First-principles data

## tetragonal ordered In0.5Al0.5Se in I4/mcm
HSE results
calculated band gap in the presence of spin-orbit coupling: 0.00 eV

## hexagonal VWCo6 in P-6m2
r²SCAN results
calculated band gap in the presence of spin-orbit coupling: 0.00 eV

## trigonal WMo2Te2S4 in P3m1
HSE results
calculated band gap in the presence of spin-orbit coupling: 0.00 eV

## monoclinic La4SnAs2Te in P2/m
HSE results
calculated band gap in the presence of spin-orbit coupling: 0.00 eV

## tetragonal RhCu2Au in I4/mmm
r²SCAN results
calculated band gap in the presence of spin-orbit coupling: 0.00 eV

## monoclinic Pd4Au5Zn2 in P2/m
r²SCAN results
calculated band gap in the presence of spin-orbit coupling: 0.00 eV

## PdBi in P21/c
r²SCAN results
calculated band gap in the presence of spin-orbit coupling: 0.00 eV
experiment: PdBi (orthorhombic, Cmc21): band gap = 0 eV (a metal, no gap)

## tetragonal Ni5Ga2Sn in I4/mmm
r²SCAN results
calculated band gap in the presence of spin-orbit coupling: 0.00 eV